ωB97M-V//r²SCAN+rVV10 gives pyridine adsorbed on Ge(110), with one H on each top Ge atom (intact molecule, surface coverage 0.74 nm^-2) (remark: not checked against measurements) an adsorption energy (negative if bound) of -0.43 eV. r²SCAN+rVV10 predicts that ZrCl₄ adsorbed on fluorinated bixbyite In₂O₃(111) with 10.1 F per nm² (intact molecule, surface coverage 0.56 nm^-2) (remark: not checked against measurements; one of several forms of this termination; a bond of the surface opens) has an adsorption energy (negative if bound) of -2.52 eV. r²SCAN+rVV10//rev-vdW-DF2 gives H₂O_ad on the Si termination of tetragonal WSi₂(112) already bearing O adatoms at an areal density of 14.5 nm⁻² (slab cell with a surface area of 1.24 nm²) (remark: the same calculation in rev-vdW-DF2 missed its lab check on clean surfaces; the surface itself rearranges; the layer rearranges into a higher form than its reference, and a lower one may exist; the layer has a lower arrangement that the search missed; may include a further rebuilding of the surface) an adsorption energy (negative if bound) of -1.32 eV and a change in adsorption energy from the clean surface (positive if weaker) of -0.74 eV. r²SCAN+rVV10//rev-vdW-DF2 predicts that RhCl(PF₃)₂* on Al-precovered Rh(111), 11.4 Al nm⁻² (slab cell with a surface area of 1.57 nm²) (remark: the same calculation in rev-vdW-DF2 missed its lab check on clean surfaces; the surface itself rearranges; the layer rearranges into a lower form than its reference; an adsorbed state may be short-lived; it may split as it lands; the search may have missed a lower arrangement of the layer; the slab's lower magnetic state isn't used) has an adsorption energy (negative if bound) of -4.83 eV. optB88-vdW//rev-vdW-DF2 predicts that CH₃NC(CH₃)NCH₂(ads) on CoSi₂(110) with Co/Si termination (remark: the same calculation in rev-vdW-DF2 missed its lab check) has an adsorption energy (negative if bound) of -3.41 eV and a formation energy (against CH4(g), NH3(g) and H2(g)) of 2.62 eV. RPBE//rev-vdW-DF2 gives N₂O* on Cl-precovered Mo(110), 8.9 Cl nm⁻² (slab cell with a surface area of 1.12 nm²) (remark: the same calculation in rev-vdW-DF2 missed its lab check on clean surfaces; the layer rearranges into a higher form than its reference, and a lower one may exist; an adsorbed state may be short-lived) an adsorption energy (negative if bound) of 0.33 eV. ωB97M-V//r²SCAN+rVV10 gives N2H4 adsorbed on hydroxylated wurtzite ZnO(0001), with 5.6 bridging OH per nm² (coverage 0.92 per nm², intact) (remark: not checked against measurements; the slab has an unscreened polarization field; a bond of the surface opens) an adsorption energy (negative if bound) of -1.56 eV. r²SCAN+rVV10//rev-vdW-DF2 gives AlH(CH3)2 adsorbed on Al/Co-terminated CoAl(110) precovered with 14.3 Al per nm² (0.91 nm² cell) (remark: the same calculation in rev-vdW-DF2 missed its lab check on clean surfaces; it may split as it lands; the slab's lower magnetic state isn't used) an adsorption energy (negative if bound) of -1.93 eV. r²SCAN+rVV10 predicts that Ti(NMe2)4 adsorbed on bare Ta(110) (coverage 0.81 per nm², intact) (remark: this method missed its lab check) has an adsorption energy (negative if bound) of -3.43 eV. r²SCAN+rVV10 predicts that ZnEt2 adsorbed on hydroxylated monoclinic ZrO2(001), with 7.5 bridging OH per nm² (intact molecule, surface coverage 0.93 nm^-2) (remark: not checked against measurements) has an adsorption energy (negative if bound) of -1.17 eV. optB88-vdW//rev-vdW-DF2 gives H₂ on Si-terminated Mo₃Si(110) with 8.9 preadsorbed Si atoms per nm² (slab cell with a surface area of 1.35 nm²) (remark: the same calculation in rev-vdW-DF2 missed its lab check on clean surfaces) an adsorption energy (negative if bound) of -0.09 eV. HSE06-D3//r²SCAN+rVV10 predicts that HCOOH adsorbed on fluorinated bixbyite Y2O3(111), with 3.1 bridging F per nm² (coverage 0.52 per nm², intact) (remark: not checked against measurements; at best metastable, as a reacted form is lower in r2SCAN+rVV10) has an adsorption energy (negative if bound) of -1.42 eV. optB88-vdW//rev-vdW-DF2 predicts that Cu(iPr-amd) adsorbed on Al-terminated θ-CuAl2(001) precovered with 16.4 H per nm² (1.83 nm² cell, iPr-amd: N,N'-diisopropylacetamidinate) (remark: the same calculation in rev-vdW-DF2 missed its lab check on clean surfaces; the surface itself rearranges; the layer rearranges into a higher form than its reference, and a lower one may exist; may include a further rebuilding of the surface) has an adsorption energy (negative if bound) of -4.34 eV and a change in adsorption energy from the clean surface (positive if weaker) of 0.10 eV. RPBE-D3//r²SCAN+rVV10 predicts that OH on the GaN(0001) surface with three Cl atoms per four top-layer Ga (intact molecule, surface coverage 0.95 nm^-2) (remark: not checked against measurements; the slab has an unscreened polarization field; at best metastable, as a reacted form is lower in r2SCAN+rVV10) has an adsorption energy (negative if bound) of -1.51 eV. r²SCAN+rVV10//rev-vdW-DF2 gives adsorbed RuH₂(PF₃)₄ on the aluminum-terminated (100) surface of RuAl already bearing 4.3 C₂H₅ per square nanometer (slab cell with a surface area of 1.61 nm²) (remark: the same calculation in rev-vdW-DF2 missed its lab check on clean surfaces; an adsorbed state may be short-lived; only a state on top of the layer, and a chemisorbed one may have been missed) an adsorption energy (negative if bound) of -0.58 eV. ωB97M-V//r²SCAN+rVV10 gives GaMe3 adsorbed on fluorinated anatase TiO2(001), with 4.7 terminal F per nm² (intact molecule, surface coverage 0.78 nm^-2) (remark: not checked against measurements; the real surface's reconstruction is left out) an adsorption energy (negative if bound) of -0.82 eV. rev-vdW-DF2 gives HCOOH adsorbed on Ru(10-15) precovered with 1.2 chd per nm² (1.69 nm² cell, chd: 1,3-cyclohexadiene) (remark: this method missed its lab check on clean surfaces) an adsorption energy (negative if bound) of -1.12 eV. optB88-vdW//rev-vdW-DF2 gives SiH₂Cl₂ adsorbed on a Ni/Si-terminated NiSi(111) slab already carrying 1.3 iPr-amd per nm² (1.54 nm² cell, iPr-amd: N,N'-diisopropylacetamidinate) (remark: the same calculation in rev-vdW-DF2 missed its lab check on clean surfaces) an adsorption energy (negative if bound) of -0.68 eV. r²SCAN+rVV10//rev-vdW-DF2 predicts that N₂ on Ir(111) with 7.8 preadsorbed CO per nm² (slab cell with a surface area of 1.03 nm²) (remark: the same calculation in rev-vdW-DF2 missed its lab check on clean surfaces) has an adsorption energy (negative if bound) of -0.37 eV and a change in adsorption energy from the clean surface (positive if weaker) of 0.41 eV. rev-vdW-DF2 predicts that AlH3(N(CH3)3) adsorbed on Al/Sc-terminated Al3Sc(111) precovered with 2.5 Me-amd per nm² (2.03 nm² cell, Me-amd: N,N'-dimethylacetamidinate) (remark: this method missed its lab check on clean surfaces; the layer rearranges into a higher form than its reference, and a lower one may exist; it may split as it lands) has an adsorption energy (negative if bound) of -1.09 eV. RPBE//rev-vdW-DF2 gives Si2Cl6 adsorbed on Ni-terminated δ-Ni2Si(100) (axes b < a < c) precovered with 22.9 Ni per nm² (1.05 nm² cell) (remark: the same calculation in rev-vdW-DF2 missed its lab check on clean surfaces) an adsorption energy (negative if bound) of 0.53 eV and a change in adsorption energy from the clean surface (positive if weaker) of 0.26 eV. optB88-vdW//rev-vdW-DF2 gives Ti(N(CH3)2)2Cl2 adsorbed on Si-terminated C54-TiSi2(111) precovered with 7.3 CH3 per nm² (slab cell with a surface area of 1.36 nm²) (remark: the same calculation in rev-vdW-DF2 missed its lab check on clean surfaces; the surface itself rearranges; the layer rearranges into a lower form than its reference; an adsorbed state may be short-lived; the layer has a lower arrangement that the search missed; may include a further rebuilding of the surface) an adsorption energy (negative if bound) of -0.56 eV. rev-vdW-DF2//r²SCAN+rVV10 predicts that GeH4 adsorbed on bare GaAs(110) (coverage 0.74 per nm², intact) (remark: the same calculation in r2SCAN+rVV10 missed its lab check) has an adsorption energy (negative if bound) of -0.29 eV. r²SCAN+rVV10//rev-vdW-DF2 predicts that Al(N(CH3)2)2(iPr-amd) adsorbed on Al-terminated Ni2Al3(10-11) (iPr-amd: N,N'-diisopropylacetamidinate) (remark: the same calculation in rev-vdW-DF2 missed its lab check) has an adsorption energy (negative if bound) of -2.74 eV and a formation energy (against Al(s), CH4(g), NH3(g) and H2(g)) of 7.40 eV. rev-vdW-DF2 gives AlH3(N(CH3)3) adsorbed on Al-terminated Al3Ta(110) precovered with 17.2 Al per nm² (slab cell with a surface area of 1.4 nm²) (remark: this method missed its lab check on clean surfaces) an adsorption energy (negative if bound) of -0.79 eV and a change in adsorption energy from the clean surface (positive if weaker) of 0.81 eV. optB88-vdW//rev-vdW-DF2 predicts that C2H2 adsorbed on Ru/Si-terminated CsCl-type RuSi(110) precovered with 14.4 Si per nm² (0.97 nm² cell) (remark: the same calculation in rev-vdW-DF2 missed its lab check on clean surfaces; the surface itself rearranges; an adsorbed state may be short-lived) has an adsorption energy (negative if bound) of -2.47 eV and a change in adsorption energy from the clean surface (positive if weaker) of -0.70 eV. rev-vdW-DF2 gives atomic Cl adsorbed on Si-terminated NiSi₂(111) precovered with 8.7 Cl per nm² (slab cell with a surface area of 1.15 nm²) (remark: this method missed its lab check on clean surfaces; the surface itself rearranges; the layer rearranges into a higher form than its reference, and a lower one may exist) an adsorption energy (negative if bound) of -2.30 eV and a change in adsorption energy from the clean surface (positive if weaker) of 1.27 eV. rev-vdW-DF2 gives bis(cyclopentadienyl)ruthenium(II) adsorbed on a bare TaC(100) slab (intact molecule, surface coverage 0.78 nm^-2) (remark: the same calculation in r2SCAN+rVV10 missed its lab check; partly dissociated, with a bond stretched by over 18%) an adsorption energy (negative if bound) of -0.90 eV. ωB97M-V//r²SCAN+rVV10 predicts that AsH₃ on clean monoclinic HfO₂(001) (intact molecule, surface coverage 0.95 nm^-2) (remark: not checked against measurements; the surface is metastable, as it has a lower form) has an adsorption energy (negative if bound) of -0.82 eV. HSE06-D3//r²SCAN+rVV10 predicts that Si2Cl6 adsorbed on bare AlN(10-10) (coverage 1.08 per nm², intact) (remark: not checked against measurements; at best metastable, as a reacted form is lower in r2SCAN+rVV10) has an adsorption energy (negative if bound) of -1.49 eV. rev-vdW-DF2//r²SCAN+rVV10 predicts that HBr adsorbate on 4H-SiC(0001̄) with a complete C–H termination layer (intact molecule, surface coverage 1.02 nm^-2) (remark: not checked against measurements) has an adsorption energy (negative if bound) of -0.16 eV. rev-vdW-DF2 predicts that IrF₆ on Al/Ir-terminated IrAl(110) with 2.9 preadsorbed CH₃CH(CH₂)CH₃ per nm² (slab cell with a surface area of 1.02 nm²) (remark: this method missed its lab check on clean surfaces) has an adsorption energy (negative if bound) of -5.29 eV.